1. a-InGaZnO4 (cooling rate 3 K/ps), O atom (bonded to 1 In and 3 Zn at 1.94 to 2.11 Å), non-defective cell, melt-quench realization 7: r2SCAN with semicore states (remark: such values missed their lab check; a learned potential made the glass) ¹⁷O C_Q -1.85 MHz